DFT results

(11-20)-oriented rhombohedral GeSe surface (R3m), 7.8 Å slab
functional: DFT (PBE)
remark: doubtful: it includes the strain energy of another functional's geometry
surface formation energy: 0.29 J/m^2

(100)-oriented Ge2Sn3 surface (P4/mbm), 8.0 Å slab
functional: r2SCAN meta-GGA
surface formation energy: 0.33 J/m^2

(110)-oriented Ba3Sr surface (Fm-3m), 6.8 Å slab
functional: SevenNet-l3i5 (machine-learned potential)
surface formation energy: 0.05 J/m^2

(001)-oriented As2Pt surface (C2/m), 16.6 Å slab
functional: optB88-vdW
remark: doubtful: it includes the strain energy of another functional's geometry
surface formation energy: 0.83 J/m^2

(111)-oriented Cl6Cs2Hf surface (Fm-3m), 11.9 Å slab
functional: MACE-MPA-0 (machine-learned potential)
surface formation energy: 0.07 J/m^2

(100)-oriented tetragonal ClOY surface (P4/nmm), 9.8 Å slab
functional: SevenNet-l3i5+D3(BJ) (machine-learned potential)
surface formation energy: 0.95 J/m^2

(010)-oriented B2FeNi surface (P2_1/m), 6.0 Å slab
functional: DFT (PBE)
remark: doubtful: it includes the strain energy of another functional's geometry
surface formation energy: 2.92 J/m^2

WC-type NbN (P-6m2), (11-20) surface, 8.8 Å film
functional: DFT (PBEsol)
surface formation energy: 3.23 J/m^2